DFT results

At the DFT (PBE) level, the Au-In-Sn compound AuInSn2 [P-3m1] shows a min. optical phonon freq. at Γ (imag. as negative) of 51.17 1/cm.

According to DFT (PBEsol), Hf2Au [I4/mmm] has a min. optical phonon freq. at Γ (imag. as negative) of 83.87 1/cm.